Relaxed structures from a DFT study of cyclo[C(CH2CH3)CH2CH2CHCH] adsorbed on Ir(100)

They can include metastable forms and reference structures, such as a clean host or a free molecule. Learned potentials proposed many of the starting structures, and made any amorphous part.

A slab (C7H11Ir80), relaxed in rev-vdW-DF2 with the first 48 atoms held:
98
Lattice="10.9144 0 0 0 10.9144 0 0 0 25" pbc="T T F"
Ir 0 0 6
Ir 2.729 0 6
Ir 5.457 0 6
Ir 8.186 0 6
Ir 0 2.729 6
Ir 2.729 2.729 6
Ir 5.457 2.729 6
Ir 8.186 2.729 6
Ir 0 5.457 6
Ir 2.729 5.457 6
Ir 5.457 5.457 6
Ir 8.186 5.457 6
Ir 0 8.186 6
Ir 2.729 8.186 6
Ir 5.457 8.186 6
Ir 8.186 8.186 6
Ir 1.364 1.364 7.929
Ir 4.093 1.364 7.929
Ir 6.822 1.364 7.929
Ir 9.55 1.364 7.929
Ir 1.364 4.093 7.929
Ir 4.093 4.093 7.929
Ir 6.822 4.093 7.929
Ir 9.55 4.093 7.929
Ir 1.364 6.822 7.929
Ir 4.093 6.822 7.929
Ir 6.822 6.822 7.929
Ir 9.55 6.822 7.929
Ir 1.364 9.55 7.929
Ir 4.093 9.55 7.929
Ir 6.822 9.55 7.929
Ir 9.55 9.55 7.929
Ir 0 0 9.859
Ir 2.729 0 9.859
Ir 5.457 0 9.859
Ir 8.186 0 9.859
Ir 0 2.729 9.859
Ir 2.729 2.729 9.859
Ir 5.457 2.729 9.859
Ir 8.186 2.729 9.859
Ir 0 5.457 9.859
Ir 2.729 5.457 9.859
Ir 5.457 5.457 9.859
Ir 8.186 5.457 9.859
Ir 0 8.186 9.859
Ir 2.729 8.186 9.859
Ir 5.457 8.186 9.859
Ir 8.186 8.186 9.859
Ir 1.362 1.354 11.836
Ir 4.092 1.364 11.812
Ir 6.827 1.372 11.81
Ir 9.556 1.36 11.834
Ir 1.363 4.089 11.813
Ir 4.096 4.098 11.812
Ir 6.822 4.093 11.814
Ir 9.548 4.09 11.817
Ir 1.367 6.821 11.828
Ir 4.085 6.827 11.836
Ir 6.819 6.816 11.814
Ir 9.546 6.817 11.825
Ir 4.091 9.541 11.826
Ir 6.82 9.548 11.812
Ir 9.548 9.55 11.827
Ir 1.368 9.556 11.817
Ir 5.48 0.005 13.626
Ir 8.173 -0.001 13.635
Ir 0.001 2.736 13.649
Ir 2.734 2.748 13.634
Ir 5.457 2.729 13.638
Ir 8.185 2.73 13.64
Ir 2.728 5.448 13.642
Ir 10.913 5.44 13.638
Ir 5.457 5.455 13.637
Ir 8.184 5.456 13.639
Ir 5.465 8.191 13.646
Ir 8.167 8.182 13.638
Ir 2.762 0.035 13.655
Ir 0.013 8.192 13.654
Ir 2.705 8.211 13.725
Ir 10.912 10.892 13.712
H 3.132 10.692 15.479
C 0.559 8.728 15.629
C 2.073 8.649 15.776
C 0.137 10.167 15.75
H 4.562 7.155 16.058
H 10.03 10.298 16.131
H 0.002 7.997 16.239
C 2.497 10.06 16.228
H 2.112 6.575 16.362
H 1.316 0.998 16.478
C 1.224 10.824 16.6
C 2.52 7.534 16.73
C 4.018 7.395 16.988
H 3.254 10.026 17.029
H 4.46 8.313 17.403
H 4.208 6.581 17.703
H 2.011 7.728 17.698
H 0.983 10.626 17.664

A slab (C7H11Ir80), relaxed in rev-vdW-DF2 with the first 48 atoms held:
98
Lattice="10.9144 0 0 0 10.9144 0 0 0 25" pbc="T T F"
Ir 0 0 6
Ir 2.729 0 6
Ir 5.457 0 6
Ir 8.186 0 6
Ir 0 2.729 6
Ir 2.729 2.729 6
Ir 5.457 2.729 6
Ir 8.186 2.729 6
Ir 0 5.457 6
Ir 2.729 5.457 6
Ir 5.457 5.457 6
Ir 8.186 5.457 6
Ir 0 8.186 6
Ir 2.729 8.186 6
Ir 5.457 8.186 6
Ir 8.186 8.186 6
Ir 1.364 1.364 7.929
Ir 4.093 1.364 7.929
Ir 6.822 1.364 7.929
Ir 9.55 1.364 7.929
Ir 1.364 4.093 7.929
Ir 4.093 4.093 7.929
Ir 6.822 4.093 7.929
Ir 9.55 4.093 7.929
Ir 1.364 6.822 7.929
Ir 4.093 6.822 7.929
Ir 6.822 6.822 7.929
Ir 9.55 6.822 7.929
Ir 1.364 9.55 7.929
Ir 4.093 9.55 7.929
Ir 6.822 9.55 7.929
Ir 9.55 9.55 7.929
Ir 0 0 9.859
Ir 2.729 0 9.859
Ir 5.457 0 9.859
Ir 8.186 0 9.859
Ir 0 2.729 9.859
Ir 2.729 2.729 9.859
Ir 5.457 2.729 9.859
Ir 8.186 2.729 9.859
Ir 0 5.457 9.859
Ir 2.729 5.457 9.859
Ir 5.457 5.457 9.859
Ir 8.186 5.457 9.859
Ir 0 8.186 9.859
Ir 2.729 8.186 9.859
Ir 5.457 8.186 9.859
Ir 8.186 8.186 9.859
Ir 4.083 1.375 11.834
Ir 6.821 1.365 11.816
Ir 9.552 1.367 11.827
Ir 1.37 4.085 11.849
Ir 4.08 4.081 11.838
Ir 6.822 4.094 11.811
Ir 9.559 4.084 11.831
Ir 1.366 6.819 11.811
Ir 4.095 6.819 11.81
Ir 6.822 6.828 11.81
Ir 9.546 6.823 11.807
Ir 1.363 9.55 11.806
Ir 6.822 9.549 11.812
Ir 4.097 9.553 11.809
Ir 9.543 9.55 11.807
Ir 1.363 1.37 11.853
Ir 5.484 2.735 13.637
Ir 8.177 2.729 13.639
Ir 2.745 5.495 13.645
Ir 5.469 5.465 13.633
Ir 8.179 5.461 13.634
Ir 10.895 5.49 13.631
Ir -0.001 8.189 13.631
Ir 2.728 8.193 13.631
Ir 5.456 8.187 13.637
Ir 8.185 8.187 13.636
Ir 2.742 10.878 13.63
Ir 5.462 10.91 13.635
Ir 8.182 10.913 13.637
Ir 10.899 10.885 13.627
Ir 10.906 2.747 13.713
Ir 2.77 2.734 13.805
H 2.513 5.194 15.726
C 1.68 2.108 15.759
C 0.382 2.797 15.812
H 1.756 1.025 15.892
H 0.133 5.008 15.949
C 2.786 3 15.984
H 4.364 1.56 16.192
H 10.47 2.231 16.259
C 0.671 4.167 16.444
C 2.202 4.346 16.411
H 4.867 3.235 16.464
C 4.054 2.511 16.655
H 2.606 4.656 17.389
H 0.31 4.159 17.487
C 3.882 2.299 18.167
H 3.088 1.564 18.372
H 4.816 1.916 18.601
H 3.629 3.231 18.692

A slab (C7H11Ir80), relaxed in rev-vdW-DF2 with the first 48 atoms held:
98
Lattice="10.9144 0 0 0 10.9144 0 0 0 25" pbc="T T F"
Ir 0 0 6
Ir 2.729 0 6
Ir 5.457 0 6
Ir 8.186 0 6
Ir 0 2.729 6
Ir 2.729 2.729 6
Ir 5.457 2.729 6
Ir 8.186 2.729 6
Ir 0 5.457 6
Ir 2.729 5.457 6
Ir 5.457 5.457 6
Ir 8.186 5.457 6
Ir 0 8.186 6
Ir 2.729 8.186 6
Ir 5.457 8.186 6
Ir 8.186 8.186 6
Ir 1.364 1.364 7.929
Ir 4.093 1.364 7.929
Ir 6.822 1.364 7.929
Ir 9.55 1.364 7.929
Ir 1.364 4.093 7.929
Ir 4.093 4.093 7.929
Ir 6.822 4.093 7.929
Ir 9.55 4.093 7.929
Ir 1.364 6.822 7.929
Ir 4.093 6.822 7.929
Ir 6.822 6.822 7.929
Ir 9.55 6.822 7.929
Ir 1.364 9.55 7.929
Ir 4.093 9.55 7.929
Ir 6.822 9.55 7.929
Ir 9.55 9.55 7.929
Ir 0 0 9.859
Ir 2.729 0 9.859
Ir 5.457 0 9.859
Ir 8.186 0 9.859
Ir 0 2.729 9.859
Ir 2.729 2.729 9.859
Ir 5.457 2.729 9.859
Ir 8.186 2.729 9.859
Ir 0 5.457 9.859
Ir 2.729 5.457 9.859
Ir 5.457 5.457 9.859
Ir 8.186 5.457 9.859
Ir 0 8.186 9.859
Ir 2.729 8.186 9.859
Ir 5.457 8.186 9.859
Ir 8.186 8.186 9.859
Ir 1.364 1.366 11.806
Ir 6.814 1.358 11.85
Ir 9.547 1.362 11.811
Ir 1.364 4.1 11.807
Ir 4.095 4.091 11.826
Ir 6.813 4.084 11.832
Ir 9.551 4.097 11.807
Ir 1.363 6.821 11.812
Ir 4.094 6.822 11.816
Ir 6.823 6.821 11.811
Ir 9.556 6.821 11.81
Ir 1.368 9.546 11.809
Ir 9.547 9.548 11.81
Ir 4.104 9.56 11.834
Ir 6.81 9.563 11.838
Ir 4.098 1.366 11.853
Ir 0.007 0 13.631
Ir 0.003 2.729 13.631
Ir 2.699 2.744 13.627
Ir 8.219 2.748 13.631
Ir 0.001 5.458 13.636
Ir 2.727 5.461 13.637
Ir 5.458 5.467 13.639
Ir 8.19 5.464 13.634
Ir 0.001 8.187 13.637
Ir 2.724 8.181 13.636
Ir 5.463 8.159 13.636
Ir 8.194 8.174 13.633
Ir 2.693 10.901 13.63
Ir 8.224 10.898 13.645
Ir 5.476 2.738 13.713
Ir 5.462 10.873 13.806
H 7.922 0.213 15.726
C 4.837 1.053 15.758
C 5.528 2.35 15.812
H 3.753 0.98 15.891
H 7.74 2.592 15.946
C 5.726 10.859 15.984
H 4.28 9.287 16.197
H 4.964 3.178 16.259
C 7.073 0.526 16.41
C 6.898 2.057 16.443
H 5.954 8.779 16.468
C 5.232 9.595 16.658
H 7.383 0.122 17.388
H 6.893 2.419 17.486
C 5.022 9.774 18.17
H 4.293 10.573 18.373
H 4.634 8.843 18.607
H 5.957 10.022 18.693

A slab (C7H11Ir80), relaxed in rev-vdW-DF2 with the first 48 atoms held:
98
Lattice="10.9144 0 0 0 10.9144 0 0 0 25" pbc="T T F"
Ir 0 0 6
Ir 2.729 0 6
Ir 5.457 0 6
Ir 8.186 0 6
Ir 0 2.729 6
Ir 2.729 2.729 6
Ir 5.457 2.729 6
Ir 8.186 2.729 6
Ir 0 5.457 6
Ir 2.729 5.457 6
Ir 5.457 5.457 6
Ir 8.186 5.457 6
Ir 0 8.186 6
Ir 2.729 8.186 6
Ir 5.457 8.186 6
Ir 8.186 8.186 6
Ir 1.364 1.364 7.929
Ir 4.093 1.364 7.929
Ir 6.822 1.364 7.929
Ir 9.55 1.364 7.929
Ir 1.364 4.093 7.929
Ir 4.093 4.093 7.929
Ir 6.822 4.093 7.929
Ir 9.55 4.093 7.929
Ir 1.364 6.822 7.929
Ir 4.093 6.822 7.929
Ir 6.822 6.822 7.929
Ir 9.55 6.822 7.929
Ir 1.364 9.55 7.929
Ir 4.093 9.55 7.929
Ir 6.822 9.55 7.929
Ir 9.55 9.55 7.929
Ir 0 0 9.859
Ir 2.729 0 9.859
Ir 5.457 0 9.859
Ir 8.186 0 9.859
Ir 0 2.729 9.859
Ir 2.729 2.729 9.859
Ir 5.457 2.729 9.859
Ir 8.186 2.729 9.859
Ir 0 5.457 9.859
Ir 2.729 5.457 9.859
Ir 5.457 5.457 9.859
Ir 8.186 5.457 9.859
Ir 0 8.186 9.859
Ir 2.729 8.186 9.859
Ir 5.457 8.186 9.859
Ir 8.186 8.186 9.859
Ir 1.357 1.369 11.835
Ir 4.09 1.359 11.815
Ir 6.817 1.36 11.825
Ir 9.552 1.362 11.826
Ir 1.364 4.083 11.826
Ir 4.092 4.091 11.812
Ir 6.819 4.093 11.827
Ir 9.553 4.099 11.816
Ir 1.364 6.821 11.813
Ir 4.098 6.829 11.811
Ir 6.828 6.817 11.834
Ir 9.548 6.811 11.836
Ir 6.819 9.547 11.817
Ir 9.549 9.545 11.813
Ir 1.368 9.555 11.814
Ir 4.093 9.55 11.815
Ir 2.728 0.001 13.64
Ir 2.734 2.731 13.647
Ir 5.438 2.725 13.638
Ir 2.751 5.461 13.626
Ir 5.444 5.457 13.636
Ir 0.005 8.203 13.634
Ir 2.729 8.186 13.639
Ir 5.457 8.187 13.641
Ir 8.187 8.193 13.649
Ir 5.456 10.913 13.639
Ir 8.184 10.896 13.637
Ir 10.913 10.903 13.643
Ir 8.197 2.734 13.652
Ir 10.89 2.754 13.717
Ir 8.186 5.434 13.716
Ir 0.033 5.492 13.652
H 0.415 5.184 15.466
C 8.731 3.264 15.633
C 10.24 3.163 15.766
C 8.335 4.71 15.758
H 7.318 4.86 16.145
H 10.365 1.06 16.235
H 8.156 2.538 16.23
C 10.695 4.561 16.223
H 9.548 6.434 16.481
H 0.929 1.964 16.579
C 10.744 2.015 16.645
C 9.438 5.348 16.605
H 0.55 4.505 17.012
H 9.199 5.152 17.669
C 10.319 2.135 18.117
H 9.224 2.146 18.224
H 10.716 3.048 18.585
H 10.703 1.278 18.688

A slab (C7H11Ir80), relaxed in rev-vdW-DF2 with the first 48 atoms held:
98
Lattice="10.9144 0 0 0 10.9144 0 0 0 25" pbc="T T F"
Ir 0 0 6
Ir 2.729 0 6
Ir 5.457 0 6
Ir 8.186 0 6
Ir 0 2.729 6
Ir 2.729 2.729 6
Ir 5.457 2.729 6
Ir 8.186 2.729 6
Ir 0 5.457 6
Ir 2.729 5.457 6
Ir 5.457 5.457 6
Ir 8.186 5.457 6
Ir 0 8.186 6
Ir 2.729 8.186 6
Ir 5.457 8.186 6
Ir 8.186 8.186 6
Ir 1.364 1.364 7.929
Ir 4.093 1.364 7.929
Ir 6.822 1.364 7.929
Ir 9.55 1.364 7.929
Ir 1.364 4.093 7.929
Ir 4.093 4.093 7.929
Ir 6.822 4.093 7.929
Ir 9.55 4.093 7.929
Ir 1.364 6.822 7.929
Ir 4.093 6.822 7.929
Ir 6.822 6.822 7.929
Ir 9.55 6.822 7.929
Ir 1.364 9.55 7.929
Ir 4.093 9.55 7.929
Ir 6.822 9.55 7.929
Ir 9.55 9.55 7.929
Ir 0 0 9.859
Ir 2.729 0 9.859
Ir 5.457 0 9.859
Ir 8.186 0 9.859
Ir 0 2.729 9.859
Ir 2.729 2.729 9.859
Ir 5.457 2.729 9.859
Ir 8.186 2.729 9.859
Ir 0 5.457 9.859
Ir 2.729 5.457 9.859
Ir 5.457 5.457 9.859
Ir 8.186 5.457 9.859
Ir 0 8.186 9.859
Ir 2.729 8.186 9.859
Ir 5.457 8.186 9.859
Ir 8.186 8.186 9.859
Ir 1.363 1.363 11.829
Ir 4.092 1.356 11.819
Ir 6.817 1.375 11.826
Ir 9.546 1.368 11.81
Ir 1.362 4.097 11.825
Ir 4.094 4.093 11.828
Ir 6.815 4.091 11.832
Ir 9.546 4.099 11.813
Ir 1.363 6.823 11.817
Ir 4.092 6.823 11.814
Ir 6.825 6.816 11.814
Ir 9.549 6.82 11.814
Ir 9.555 9.545 11.81
Ir 1.373 9.555 11.835
Ir 4.094 9.559 11.835
Ir 6.821 9.551 11.813
Ir 8.19 2.726 13.646
Ir 10.894 2.739 13.633
Ir 2.727 5.474 13.64
Ir 5.456 5.465 13.643
Ir 8.185 5.456 13.64
Ir 10.913 5.46 13.638
Ir 2.731 8.179 13.647
Ir 5.463 8.166 13.633
Ir 8.186 8.186 13.639
Ir 10.912 8.181 13.637
Ir 8.206 10.912 13.625
Ir 10.895 10.913 13.634
Ir 2.724 0.012 13.73
Ir 2.731 2.712 13.66
Ir 5.43 2.706 13.713
Ir 5.486 10.878 13.659
H 5.891 0.22 15.457
C 3.222 2.111 15.638
C 4.728 2.215 15.699
C 2.824 0.662 15.83
H 0.657 0.821 15.907
H 1.238 9.228 16.145
C 5.23 0.86 16.19
H 2.671 2.843 16.253
H 5.09 3.073 16.283
C 1.489 0.446 16.543
H 4.125 9.884 16.481
C 4.003 0.054 16.61
H 6.005 0.964 16.968
C 1.199 9.931 16.993
H 1.49 1.109 17.434
H 0.193 9.864 17.434
H 3.809 0.241 17.687
H 1.921 9.587 17.749
